Computed values

We ran HSE06 on the Al–Te complex (Al_Si–Te_Si) in Si (charge 0, spin 1/2, about C3v symmetry, nucleus: Te with 3 Si at 2.62 Å and 1 Al at 2.69 Å, part of the defect, 2.62 Å from the atom with the most spin) (remark: the cell is far too small for this state; the isotropic part lacks core polarization; in a test radical the isotropic part was over 25% off the all-electron value) and found that its isotropic ¹²⁵Te hyperfine coupling a is -2421 MHz and its anisotropic ¹²⁵Te hyperfine constant b (A∥ = a + 2b) is -33.6 MHz.